Calculated properties

Cl occupying the oxygen site in a-InGaZnO$_{4}$ cooled from the melt at 3 K/ps, at an O site originally bonded to Zn at 1.99 Å, In at 2.03 Å, In at 2.05 Å; HSE06 (remark: a learned potential made the glass; not checked against measurements; one site in one model); reaction energy of filling the O vacancy (negative if favourable) (from ½Cl2, charge 0 when empty and +1 when filled, Fermi level at the conduction band minimum): -1.43 eV; reaction energy of filling the O vacancy (negative if favourable) (from ½Cl2, charge +2 when empty and +1 when filled, Fermi level at the conduction band minimum): -2.32 eV
cluster of 4 Mo atoms on Ag(111), lowest form found, unreacted with the surface; r2SCAN+rVV10 (remark: this method missed its lab check; rests on an intact structure that is metastable against reacting with the surface); binding energy per atom against isolated adatoms (positive if bound): 1.53 eV; energy to detach one atom as an isolated adatom: 2.24 eV; energy per atom relative to the bulk metal: 2.52 eV; binding energy per atom against free atoms (positive if bound): 3.47 eV; energy to split into adsorbed clusters of 2 and 2 atoms: 1.84 eV
SiFN(CH$_{3}$)$_{2}$* ⟶ SiN(CH$_{3}$)$_{2}$* + F* dissociation on the mixed Ru/Si-terminated (110) facet of RuSi (CsCl type); r2SCAN+rVV10//rev-vdW-DF2 (remark: the same calculation in rev-vdW-DF2 missed its lab check); activation barrier from the adsorbed reactant: 0.96 eV
a-In–Ga–Zn–O with cation ratio In:Ga:Zn = 2:1:1, Zn atom (bonded to 5 O at 2.01 to 2.13 Å), defect-free, quenched sample 1; LAK on r2SCAN geometries (remark: such values missed their lab check; a learned potential made the glass); quadrupole coupling C_Q of ⁶⁷Zn: -12.7 MHz
rutile-structured TiO$_{2}$ with Al-for-Ti and F-for-O substitutions (1 and 1, respectively, per 8-f.u. supercell), lowest arrangement found, (001) film at -2% biaxial strain, space group Cm, the ideal rutile cell's axes a ≤ b; r2SCAN+rVV10 (remark: not checked against measurements); lattice constant a: 4.480 Å; lattice constant b: 4.480 Å; lattice constant c: 2.984 Å; volume per formula unit: 29.94 Å³; largest deviation of a cell angle from 90°: 0.9 degrees
ZnO (P63mc) at a doping level of 1.2×10²¹ cm⁻³ (2.78% substitution of Zn by Lu), periodic array of neutral dopants, at the undoped r2SCAN lattice, no spin-orbit coupling; LAK on r2SCAN geometries (remark: not checked against measurements); Fermi level above the conduction band edge (undoped host with as many electrons in jellium): 1.185 eV
monoclinic HfO2 (P21/c), S on O's site, charge 0, on the O site with 3 Hf at 2.04 to 2.14 Å, atom: Hf with 6 O at 2.04 to 2.34 Å and 1 S at 2.37 Å, 2.4 Å from the defect; HSE06 ΔSCF on r2SCAN geometries (remark: such values missed their lab check, which had only other elements; the frozen core may make Hf's shifts 10 to 20% too large); core-level Hf 4f binding-energy shift (relative to the perfect crystal): -0.27 eV
anatase TiO$_{2}$, aluminum–hydrogen complex (Al$_{\mathrm{Ti}}$–H$_{\mathrm{i}}$), charge 0, atom: Al with 6 O at 1.85 to 1.96 Å, part of the defect; r2SCAN ΔSCF (remark: such values missed their lab check, which had only other elements); core-level Al 2p binding-energy shift (relative to Al on Ti's site at charge -1): 0.10 eV; initial-state part of the Al 2p shift (relative to Al on Ti's site at charge -1): 0.08 eV; final-state (screening) part of the Al 2p shift (relative to Al on Ti's site at charge -1): 0.02 eV
insertion reaction TiCl$_{4}$ + SiCl$_{2}$ → Ti(SiCl$_{3}$)Cl$_{3}$ in the gas phase; r2SCAN-D4//ωB97X-D3(BJ) (remark: the same calculation in ωB97M-V missed its lab check on activation energies; a lower saddle may exist); activation enthalpy at 298 K (from separated reactants, singlet path): -8.8 kJ/mol
cyclo[CH$_{2}$CHCHCHCHCH]* → C$_{6}$H$_{6}$* + H* on Mo(321); optB88-vdW//rev-vdW-DF2 (remark: the same calculation in rev-vdW-DF2 missed its lab check); activation barrier from the adsorbed reactant: 0.26 eV
single Al atom on free-standing ML 1H-TaS$_{2}$ with one empty S column; r2SCAN+rVV10 on rev-vdW-DF2 geometries (remark: not checked against measurements; noisy, as this method makes the sheet falsely magnetic); barrier to pass through the sheet from where it lands: 2.15 eV
Si$_{32}$C$_{16}$O$_{48}$H$_{32}$ model of organosilicate glass (SiCOH) in which one bridge in four is CH$_{2}$, reaction Si-C + HF → Si-F + H-C of one molecule with one Si-C bond, at one 1.87 Å bond picked for a low product, with the attacked Si bonded to 2 O and 2 C, and the leaving C to 2 H and 2 Si at angles of 107°, 111° and 116° to the bond, at the transition state; r2SCAN+rVV10 (remark: the glass is a bond-switching model); imaginary wavenumber with the rest of the glass held still: 561 cm-1; distance from the attacked Si to the leaving C: 2.17 Å; distance from the attacked Si to the molecule's F: 2.01 Å; distance from the molecule's F to the transferred H: 1.28 Å; distance from the leaving C to the transferred H: 1.27 Å
hydrogen-terminated silicon (110) with one Si-H bond per top-layer atom, etch step (*Si)(*SiH)2Si(OH) + H2O(g) + NH3(g) → (*Si)(*SiH)Si(OH)2 + *SiH2 + NH3(g) (H2O breaking the Si-Si chain bond, with NH3 as the proton's relay), 1.25 nm² cell; HSE06-D3(BJ)//r2SCAN+rVV10 with a CCSD(T) cluster correction (remark: not checked against measurements); co-adsorption energy of both molecules before reaction (negative if bound): -0.81 eV; reaction energy (from the separated reactants to the separated products): 0.21 eV; reaction energy (from the separated reactants to the adsorbed products, before desorption): -0.26 eV; desorption energy of the gaseous product: 0.48 eV
cyclo[CCCHCH(O)CHCH](ads) → CCHCH(O)CHCHC(ads) on Ru(10-15); RPBE//rev-vdW-DF2; activation barrier from the adsorbed reactant: 0.86 eV
ClF3 adsorbed on bare rutile SnO2(110), coverage 0.78 per nm², intact; rev-vdW-DF2//r2SCAN+rVV10 (remark: not checked against measurements; depends on the slab's thickness; at best metastable, as a reacted form is lower in r2SCAN+rVV10); adsorption energy (negative if bound): -0.82 eV
Σ5 (001) twist grain boundary in C11b MoSi2; r2SCAN; radius of the largest interstitial hole, to the nearest nucleus: 2.12 Å
beta-SiC, indium at the carbon position, charge +2, 3 unpaired electrons; r2SCAN; distance from In to Si (the 4 nearest Si): 2.35 Å; stretching force constant between In and Si (the 4 nearest Si): 12.3 eV/Å²
alpha-Al$_{2}$O$_{3}$, carbon–hydrogen complex (C$_{\mathrm{Al}}$–H$_{\mathrm{i}}$), charge 0, atom: O with 1 C at 1.45 Å and 3 Al at 1.92 to 2.23 Å, 1.4 Å from the defect; r2SCAN; Bader charge of O (ground state): -1.41 e; change in the Bader charge of O (from the perfect crystal): 0.26 e
amorphous Si$_{3}$N$_{4}$, surface groups: 4.3 NH$_{2}$/nm² + 4.3 NH/nm², reaction N-H* + Ge2H6 → N-GeH3* + GeH4, 1.16 nm² cell; ωB97M-V//r2SCAN+rVV10 (remark: not checked against measurements; its edge-sharing tetrahedra may be unusually reactive; one patch of a glass that a learned potential made; the slab has a lower form); reaction energy (from the separated reactants to the adsorbed products): -0.34 eV; reaction energy (from the separated reactants to the separated products): 0.03 eV; desorption energy of the gaseous product: 0.38 eV
gaseous ZrBr3; ωB97M-V//PBE0-D3(BJ); ground-state spin multiplicity: 2
an isolated pair of neutral O and Rb atoms, lowest electronic state found, relative to the separate atoms; scalar-relativistic r2SCAN (remark: not checked against measurements); interaction energy (0.45 Å apart): 848.4 eV; interaction energy (0.5 Å apart): 630.7 eV; interaction energy (0.6 Å apart): 368.3 eV; interaction energy (0.7 Å apart): 219.0 eV; interaction energy (0.8 Å apart): 128.4 eV; interaction energy (0.9 Å apart): 74.74 eV
α-cristobalite SiO$_{2}$(101) surface with 4.9 single silanol groups per nm², band of the rock of CH3 bonded to C (mixed with the C-C stretch of CH3 bonded to C; the 3rd highest in wavenumber of 4 such; 6 modes per cell) at the reacting site after the step O-H* + Mo(NtBu)2(NMe2)2 → O-Mo(NtBu)2(NMe2)* + HNMe2, 1.6 nm² cell; PBEsol (remark: such values missed their lab check in r2SCAN+rVV10; the product may have lower forms); harmonic wavenumber (intensity-weighted mean): 901 cm-1
gaseous Zn(NEtMe)2, name: bis(ethylmethylamido)zinc; B2GP-PLYP-D3(BJ)//ωB97X-D3(BJ) (remark: not checked against measurements; the ion is at best metastable); adiabatic electron affinity: -0.16 eV; anion vertical detachment energy: 1.01 eV
the Sc adatom on Al-terminated L12 Al3Sc(110), ideal cut, lowest-energy termination; PBEsol + transition-state theory with r2SCAN vibrations (remark: the same calculation in r2SCAN missed its lab check on pure metals' adatoms; its lowest form is Sc on Al's site plus Al adatom); log10 of the defect's own diffusion coefficient in cm²/s at 300 °C (along [001]): -9.4; log10 of the surface mass-transport diffusivity δD in cm³/s at 100 °C (along [001], stoichiometric crystal): -31.8; log10 of the surface mass-transport diffusivity δD in cm³/s at 300 °C (along [001], stoichiometric crystal): -23.7; log10 of the surface mass-transport diffusivity δD in cm³/s at 400 °C (along [001], stoichiometric crystal): -21.4
gaseous Hf(NH2)(NMe2)2, name: amidobis(dimethylamido)hafnium; r2SCAN-D4//ωB97X-D3(BJ) (remark: not checked against measurements); vertical ionization energy: 5.66 eV; adiabatic ionization energy: 5.47 eV; adiabatic electron affinity: 0.06 eV; anion vertical detachment energy: 0.27 eV
clean C54-TiSi$_{2}$(001) slab, surface Ti atom (bonded to 8 Si, and to F of the adsorbate; 0.1 Å above the adsorbate-free surface's top heavy atom) beside intact adsorbed WF6, coverage 0.64 per nm²; PBEsol ΔSCF on r2SCAN+rVV10 geometries (remark: its lab check passed, but had no case like this; the thin slab distorts; the surface is metastable, as it has a lower form; at best metastable, as a reacted form is lower); core-level Ti 2p3/2 binding-energy shift (relative to the substrate's own line): 0.86 eV
4H-SiC (P63mc) with N on 2.78% of the Si sites (1.3×10²¹ cm⁻³), periodic array of neutral dopants, site beside 4 C (quasi-cubic), at the undoped r2SCAN lattice, site symmetry m, no spin-orbit coupling; HSE06 on r2SCAN geometries (remark: not checked against measurements); calculated band gap of the undoped host: 3.137 eV
Hf on W's site in free-standing monolayer 2H-WSe2; r2SCAN+rVV10 (remark: not checked against measurements); formation energy when neutral (from hcp Hf and bcc W): -1.02 eV
TiF$_{2}$ on the Al-terminated (110) surface of Al$_{3}$Ti; optB88-vdW//rev-vdW-DF2 (remark: the same calculation in rev-vdW-DF2 missed its lab check); formation energy (against Ti(s), HF(g) and H2(g)): -3.96 eV
NH3 adsorbed on fluorinated hexagonal La2O3(0001), with 15.0 F per nm², coverage 0.83 per nm², intact; r2SCAN+rVV10 (remark: one of several forms of this termination; the surface is metastable, as it has a lower form); shortest bond from adsorbate N to surface La: 2.67 Å; largest change in N-H bond length on adsorption: 0.001 Å
hexagonal WC (#187), manganese at the carbon position; RPBE on r2SCAN geometries (remark: not checked against measurements); solution energy (against bulk Mn and diamond): 5.18 eV
transition-state structure for N diffusing into the Pt(111) slab, the most weakly bound atom of an adsorbed layer of 4.2 N atoms/nm² (2 per cell), with the others left on the surface, between its most stable site on the surface and that up to 2.15 Å deep; rev-vdW-DF2; largest displacement of a host atom (in the cell, from all its N atoms together): 0.34 Å; strain energy of the host lattice (in the cell, from all its N atoms together): 1.10 eV